Tb4As3 (terbium arsenide) [I-43d] was studied in r2SCAN meta-GGA, where its logarithmically averaged phonon energy ħω_log equals 10.9 meV, its r2SCAN London penetration depth λL in the clean limit equals 101 nm, its clean-limit coherence length (r2SCAN) equals 40 nm, its relative spread of the superconducting gap Δk across the Fermi surface in r2SCAN equals 28 % and its r2SCAN product λ⟨ω²⟩ of EPC constant and mean square phonon frequency equals 137 meV².

Within r2SCAN meta-GGA, TiVTc2 intermetallic [Fm-3m] (spin-orbit: if heavy) is found to have a logarithmically averaged phonon energy ħω_log of 24.9 meV, a clean-limit λL (r2SCAN, SOC-corrected where applicable) of 34 nm, a ξ_clean (r²SCAN, incl. spin-orbit coupling correction, if any) of 1248 nm and a λ⟨ω²⟩ (r2SCAN, with any SOC correction) of 288 meV².